ωB97M-V/SMD//B3LYP-D4 with no outer waters run on [Fe(C4H2O4)(H2O)4]⁺ dissolved in water, octahedral, sextet, ligand bound by 2 carboxyl O; ligand, in any protonation state: maleate finished: lowest Wiberg bond order from Fe to the ligand's carboxyl O = 0.42, highest Wiberg bond order from Fe to the ligand's carboxyl O = 0.43, lowest Wiberg bond order from Fe to water = 0.19, highest Wiberg bond order from Fe to water = 0.22